Calculated properties

Within HISS + transition-state theory with r2SCAN prefactors, O-site vacancy in an amorphous InGaZnO4 model cooled at 3 K/ps (S1 (168-atom structural model)) (remark: a learned potential made the glass; not checked against measurements) is found to have a log10 D (cm²/s) at 100 °C, q = +2 of -21.8, a log10 D (cm²/s) at 200 °C, q = +2 of -17.4, a log10 D (cm²/s) at 300 °C, q = +2 of -14.6 and a log10 D (cm²/s) at 400 °C, q = +2 of -12.6.